## K$_{2}$Sb$_{2}$Ni$_{2}$O$_{7}$ (P$\bar{3}$m1)
PBE+U results
lattice constant a: 5.820 Å
lattice constant c: 8.279 Å

## SrNbO3 (Imma), on the lattice of SrZrO3
r2SCAN+rVV10 results
computed band gap: 0.0 eV